{"compound": "KTl2V3F12", "space_group": "R-3m", "method": "r2SCAN+U", "m_e* (∥ ab) [m₀]": 5.5, "electron effective mass along [001] [m₀]": 35}
{"compound": "LiBiI4", "space_group": "P2/m", "method": "r2SCAN+rVV10", "modulus of rigidity (G) [GPa]": 7.8, "elastic modulus [GPa]": 19.9, "negative ratio of transverse to axial strain": 0.27, "calculated density [g cm⁻³]": 5.35, "K [GPa]": 14.3, "elastic anisotropy index Aᵁ": 1.0}
{"compound": "Sc6AlAs2Se3", "space_group": "C2/m", "method": "r2SCAN", "ρλ product along the least favorable axis [×10⁻¹⁶ Ω m²]": 30.9}
{"compound": "Ba2ZnO3", "space_group": "C2/c", "method": "r2SCAN", "B/G": 2.27, "longitudinal elastic wave velocity (v_l) [km/s]": 4.63, "shear wave velocity [km/s]": 2.44, "average sound velocity [km/s]": 2.73, "θ_D [K]": 313, "minimum lattice thermal conductivity κ_min [W/m·K]": 0.79}
{"compound": "VMo4Ir5", "space_group": "P4/mmm", "method": "r2SCAN", "⟨ε_2^inter⟩ (800–2500 nm)": 38}
{"compound": "La2Ga4Al3", "space_group": "Cmce", "method": "r2SCAN", "K_0 [GPa]": 73}
{"compound": "C30H32N6NiO4P2S4", "space_group": "P-1", "method": "r2SCAN+rVV10", "B/G": 2.35, "longitudinal elastic wave velocity (v_l) [km/s]": 3.37, "shear wave velocity [km/s]": 1.76, "average sound velocity [km/s]": 1.96, "θ_D [K]": 266, "minimum lattice thermal conductivity κ_min [W/m·K]": 0.79}
{"compound": "Mn3Fe2Ge3O12 garnet", "method": "r2SCAN+U shifted to the HSE06 gap", "absorption threshold for vertical transitions at α = 10 μm⁻¹ [eV]": 3.53, "α_dir(589 nm) [per μm]": 0.00, "theoretical maximum power conversion efficiency of a 0.5 μm thick solar cell from direct absorption [%]": 1.8}
{"compound": "BaMg2Al", "space_group": "Cmcm", "method": "r2SCAN", "volume [Å³ per atom]": 30.6}
{"compound": "C18H28N2O9", "space_group": "C2", "method": "r2SCAN+rVV10", "formation energy [eV atom⁻¹]": -0.36}
{"compound": "CsAcMo2O7", "space_group": "P4/mmm", "method": "r2SCAN+U", "effective hole mass parallel to the ab plane [m₀]": 1.5}
{"compound": "Ba2Mg3In4Al", "space_group": "P-4m2", "method": "r2SCAN", "optical dielectric constant (real part, 633 nm)": 3.2, "imaginary part of the dielectric constant at a wavelength of 633 nm": 19}
{"compound": "ZrPtSi", "space_group": "Pnma", "method": "r2SCAN", "n(Zr 4d) per atom summed over filled states": 3.1, "centre of gravity of the occupied Zr 4d states with respect to the Fermi energy [eV]": -2.67, "n(Pt 5d) per atom summed over filled states": 8.9, "centre of gravity of the occupied Pt 5d states with respect to the Fermi energy [eV]": -4.49, "n(Si 3p) per atom summed over filled states": 3.0, "centre of gravity of the occupied Si 3p states with respect to the Fermi energy [eV]": -4.03}
{"compound": "Cs2InPuCl6", "space_group": "P2_1/c", "method": "r2SCAN+U", "minimum plutonium–chlorine bond distance d_min [Å]": 2.72, "minimum indium–chlorine bond distance d_min [Å]": 3.10, "minimum cesium–chlorine bond distance d_min [Å]": 3.50}
{"compound": "Y2CoAs", "space_group": "Amm2", "method": "r2SCAN", "volume [Å³ per atom]": 21.6}
{"compound": "NaBiHgF6", "space_group": "P3", "method": "r2SCAN shifted to the HSE06 gap", "absorption threshold for vertical transitions at α = 1 μm⁻¹ [eV]": 5.34, "calculated energy difference ΔE (absorption onset minus band gap) [eV]": 0.61, "absorption threshold for vertical transitions at α = 10 μm⁻¹ [eV]": 5.34, "α_dir(589 nm) [per μm]": 0.00, "theoretical maximum power conversion efficiency of a 0.5 μm thick solar cell from direct absorption [%]": 0.0}
{"compound": "BaPtSn4", "space_group": "Cmcm", "method": "r2SCAN", "minimum platinum–tin bond distance d_min [Å]": 2.68, "smallest tin–tin separation d_min [Å]": 3.09, "minimum barium–tin bond distance d_min [Å]": 3.45}
{"compound": "Ba2CrO5", "space_group": "C2/m", "method": "HSE06", "calculated band-gap energy [eV]": 2.35}
{"compound": "Ca3TeO6", "space_group": "R-3", "method": "r2SCAN+SOC", "r2SCAN band gap with spin-orbit coupling [eV]": 3.84}
{"compound": "CaY2In", "space_group": "P4/mmm", "method": "r2SCAN", "n(Y 4d) per atom summed over filled states": 2.1, "centre of gravity of the occupied Y 4d states with respect to the Fermi energy [eV]": -1.18, "n(In 5s) per atom summed over filled states": 1.3, "centre of gravity of the occupied In 5s states with respect to the Fermi energy [eV]": -5.53, "n(In 5p) per atom summed over filled states": 2.9, "centre of gravity of the occupied In 5p states with respect to the Fermi energy [eV]": -1.52}
{"compound": "FeCrO2Cl2", "space_group": "Pmm2", "method": "HSE06", "calculated band-gap energy [eV]": 2.71}
{"compound": "Y5SiSe4", "space_group": "I4/m", "method": "r2SCAN", "stiffness matrix element C16 [GPa]": 21.4}
{"compound": "Tl2BiSbTe4", "space_group": "P2/m", "method": "HSE06", "calculated E_g (direct) [eV]": 0.46, "calculated band gap with SOC [eV]": 0.08, "calculated lowest direct energy gap with spin–orbit effects [eV]": 0.16}
{"compound": "CsKSnSeS2", "space_group": "C2/m", "system": "tin-119 Mössbauer spectra", "method": "r2SCAN+rVV10", "Sn Mössbauer isomer shift with respect to CaSnO3 or SnO2 [mm/s]": 1.36, "Mössbauer quadrupole splitting of tin [mm/s]": 1.28, "V_zz at the Sn nucleus [×10²¹ V/m²]": -13.6, "Sn quadrupolar asymmetry parameter η_Q": 0.95}
{"compound": "KMoP2O7", "space_group": "P21/c", "method": "r2SCAN+U", "stiffness matrix element C44 [GPa]": 21.0, "stiffness matrix element C55 [GPa]": 20.7, "stiffness matrix element C66 [GPa]": 72.9, "stiffness matrix element C15 [GPa]": 2.8, "stiffness matrix element C25 [GPa]": 4.2, "stiffness matrix element C35 [GPa]": -2.9}
{"compound": "Ca3Au3Ga", "space_group": "C2/m", "method": "r2SCAN", "V_zz at the Ga nucleus [×10²¹ V/m²]": 6.16, "Ga quadrupolar asymmetry parameter η_Q": 0.18, "absolute value of the nuclear quadrupole coupling constant of gallium [MHz]": 25.5, "frequency of the uppermost Ga NQR line [MHz]": 12.8}
{"compound": "Mg3CoPd2Sn3", "space_group": "P-62m", "method": "r2SCAN", "ρλ product along the least favorable axis [×10⁻¹⁶ Ω m²]": 23.6}
{"compound": "TlTiF4", "space_group": "C2/c", "method": "r2SCAN+U", "AFM–PM transition temperature T_N [K]": 5.0, "magnetic transition temperature (MFA) [K]": 11, "Curie-Weiss temperature θ_CW [K]": -9.8, "energy width of the spin-wave spectrum [meV]": 5.9, "largest spin-wave velocity [km/s]": 2.5}
{"compound": "La4YAs5", "space_group": "I4/m", "method": "r2SCAN+rVV10", "interband imaginary permittivity ε″ at 0.5 eV": 7.2, "interband imaginary permittivity ε″ at 0.75 eV": 10, "interband imaginary permittivity ε″ at 1 eV": 9.5, "interband imaginary permittivity ε″ at 1.25 eV": 8.8, "interband imaginary permittivity ε″ at 1.5 eV": 8.7, "interband imaginary permittivity ε″ at 2 eV": 8.6}
{"compound": "Ba3Au2Ge4", "space_group": "C2/m", "method": "r2SCAN", "formation energy [eV atom⁻¹]": -0.72}
{"compound": "CaMgGe", "space_group": "Pnma", "method": "GW (G0W0@HSE06)", "calculated E_g (direct) [eV]": 0.69, "QP weight at the VBM": 0.76, "quasiparticle weight at the conduction band minimum": 0.77, "calculated band gap with SOC [eV]": 0.54, "calculated lowest direct energy gap with spin–orbit effects [eV]": 0.66}
{"compound": "K2NiO2", "space_group": "I4/mmm", "method": "r2SCAN+U", "formation energy [eV atom⁻¹]": -1.29}